Computed values

monoclinic IrSb₃S₆ (P2₁/m, monoclinic); r2SCAN+rVV10; average Bader volume of Ir 16.2 Å^3; average Bader volume of Sb 22.2 Å^3; average Bader volume of S 23.8 Å^3
CoCuSb (P4/nmm); r2SCAN; average Bader volume of Co 11.7 Å^3; average Bader volume of Cu 13.1 Å^3; average Bader volume of Sb 22.0 Å^3
orthorhombic K₂BaHgBi₂ (Pmc2₁, orthorhombic); r2SCAN+rVV10; average Bader volume of K 24.8 Å^3; average Bader volume of Ba 30.3 Å^3; average Bader volume of Hg 33.9 Å^3; average Bader volume of Bi 53.7 Å^3
MgPd12In3 (P4/mmm); r2SCAN; average Bader volume of Mg 5.4 Å^3; average Bader volume of Pd 17.0 Å^3; average Bader volume of In 14.5 Å^3
tetragonal Ag₂AuBi (P4/mmm, tetragonal); r2SCAN; average Bader volume of Ag 18.3 Å^3; average Bader volume of Au 22.3 Å^3; average Bader volume of Bi 22.8 Å^3
orthorhombic La₄Ir₃Ga (Pmm2, orthorhombic); r2SCAN; average Bader volume of La 22.7 Å^3; average Bader volume of Ir 28.6 Å^3; average Bader volume of Ga 23.1 Å^3
trigonal YTiNbO₆ (P3̄1c, trigonal); r2SCAN; average Bader volume of Y 12.8 Å^3; average Bader volume of Ti 6.8 Å^3; average Bader volume of Nb 8.8 Å^3; average Bader volume of O 13.9 Å^3
orthorhombic BaMn₃Fe₃O₁₁ (Cmcm, orthorhombic); r2SCAN+U; average Bader volume of Ba 20.8 Å^3; average Bader volume of Mn 7.0 Å^3; average Bader volume of Fe 8.1 Å^3; average Bader volume of O 11.6 Å^3
SrRhGa2 (R-3m); r2SCAN; average Bader volume of Sr 20.6 Å^3; average Bader volume of Rh 26.7 Å^3; average Bader volume of Ga 20.3 Å^3
orthorhombic BaFePu₂N₄ (Cmcm, orthorhombic); r2SCAN; average Bader volume of Ba 23.6 Å^3; average Bader volume of Fe 10.0 Å^3; average Bader volume of Pu 17.3 Å^3; average Bader volume of N 14.1 Å^3
MnP-type nickel monosilicide; r2SCAN; average Bader volume of Ni 12.0 Å^3; average Bader volume of Si 11.8 Å^3
orthorhombic YFe₆Al₆ (Immm, orthorhombic); r2SCAN; average Bader volume of Y 14.5 Å^3; average Bader volume of Fe 17.0 Å^3; average Bader volume of Al 11.3 Å^3
La3NbO7 (Pnma); r2SCAN; average Bader volume of La 18.6 Å^3; average Bader volume of Nb 9.0 Å^3; average Bader volume of O 14.6 Å^3
RbBiSiTe4 (P21/m); r2SCAN+rVV10; average Bader volume of Rb 30.5 Å^3; average Bader volume of Bi 26.8 Å^3; average Bader volume of Si 14.7 Å^3; average Bader volume of Te 45.4 Å^3
C2H4NaO6P (P2/c); r2SCAN+rVV10; average Bader volume of Na 8.6 Å^3; average Bader volume of H 3.5 Å^3; average Bader volume of C 5.9 Å^3; average Bader volume of P 2.9 Å^3; average Bader volume of O 16.3 Å^3
orthorhombic CdZnO₂ (Pna2₁, orthorhombic); r2SCAN; average Bader volume of Cd 16.8 Å^3; average Bader volume of Zn 10.8 Å^3; average Bader volume of O 13.9 Å^3
orthorhombic lutetium nickelate (Imma, orthorhombic); r2SCAN+U; average Bader volume of Lu 11.8 Å^3; average Bader volume of Ni 7.2 Å^3; average Bader volume of O 11.0 Å^3
hexagonal Hf₆PdSn₂ (P6̄2m, hexagonal); r2SCAN; average Bader volume of Hf 18.2 Å^3; average Bader volume of Pd 24.7 Å^3; average Bader volume of Sn 28.4 Å^3
orthorhombic Ni₂S (Cmc2₁, orthorhombic); r2SCAN; average Bader volume of Ni 11.7 Å^3; average Bader volume of S 15.3 Å^3
monoclinic C₄H₄N₆O₅ (P2₁/c, monoclinic); r2SCAN+rVV10; average Bader volume of C 6.4 Å^3; average Bader volume of H 2.4 Å^3; average Bader volume of O 15.1 Å^3; average Bader volume of N 11.1 Å^3
tetragonal LaNiCuIn₂ (P4/nmm, tetragonal); r2SCAN; average Bader volume of La 23.4 Å^3; average Bader volume of Ni 18.4 Å^3; average Bader volume of Cu 17.8 Å^3; average Bader volume of In 22.8 Å^3
orthorhombic Ca₂Pd₅Cu₅ (Pmmm, orthorhombic); r2SCAN; average Bader volume of Ca 13.2 Å^3; average Bader volume of Pd 18.9 Å^3; average Bader volume of Cu 14.7 Å^3
orthorhombic Mg₃ZrRh₃ (Cmmm, orthorhombic); r2SCAN; average Bader volume of Mg 6.8 Å^3; average Bader volume of Zr 15.9 Å^3; average Bader volume of Rh 29.0 Å^3
monoclinic C₁₄H₁₆N₂O₆ (P2₁/c, monoclinic); r2SCAN+rVV10; average Bader volume of C 8.3 Å^3; average Bader volume of H 5.6 Å^3; average Bader volume of O 16.7 Å^3; average Bader volume of N 13.6 Å^3
monoclinic Zn₂Si₂SbAs₃ (C2, monoclinic); r2SCAN; average Bader volume of Zn 16.4 Å^3; average Bader volume of Si 15.9 Å^3; average Bader volume of Sb 32.6 Å^3; average Bader volume of As 28.6 Å^3
rhombohedral Gd₂(C₃H₂O₆)₃·6H₂O (R32, rhombohedral); r2SCAN+rVV10; average Bader volume of Gd 13.5 Å^3; average Bader volume of H 1.6 Å^3; average Bader volume of C 4.7 Å^3; average Bader volume of O 15.8 Å^3
tetragonal HfZr₄C₄ (I4/m, tetragonal); r2SCAN; average Bader volume of Hf 17.9 Å^3; average Bader volume of Zr 13.1 Å^3; average Bader volume of C 15.0 Å^3
hexagonal SrPd₂Pt₃ (P6/mmm, hexagonal); r2SCAN; average Bader volume of Sr 17.2 Å^3; average Bader volume of Pd 16.6 Å^3; average Bader volume of Pt 20.2 Å^3
orthorhombic Zr₂RhPt (Amm2, orthorhombic); r2SCAN; average Bader volume of Zr 13.7 Å^3; average Bader volume of Rh 22.7 Å^3; average Bader volume of Pt 24.6 Å^3
hexagonal La₄MnOS₆ (P6₃mc, hexagonal); r2SCAN; average Bader volume of La 20.2 Å^3; average Bader volume of Mn 12.1 Å^3; average Bader volume of O 13.3 Å^3; average Bader volume of S 27.1 Å^3
triclinic HgAlCl₅ (P1̄, triclinic); r2SCAN+rVV10; average Bader volume of Hg 21.4 Å^3; average Bader volume of Al 4.6 Å^3; average Bader volume of Cl 32.9 Å^3
C17H13ClO2 (P21); r2SCAN+rVV10; average Bader volume of C 10.1 Å^3; average Bader volume of H 6.6 Å^3; average Bader volume of O 14.5 Å^3; average Bader volume of Cl 31.2 Å^3